First-principles data

At the EAM (force field) level, the (10-10) surface of Pd2NiAu [R-3m] (7.9 Å film) shows a surface energy of 1.47 J/m². At the GGA-PBEsol level, Ge on the Ta site (Ge(Ta)) in beta-lithium orthotantalate (1 in 4) shows a net spin moment of the cell of 1 μB and a largest spin moment on one atom of 0.265 μB. According to r²SCAN, Si on the Al site (Si(Al)) in hexagonal TiCu3Al2 [P6_3/mmc] (1 in 12) has a substitution energy of 0.26 eV. According to HSE, cubic ordered Ta0.375Nb0.625 [Im-3m] has a density of states within about 0.4 eV of the Fermi level of 1.149 states/eV per atom and a highest zone-centre vibration of the computed cell of 208.1 cm⁻¹.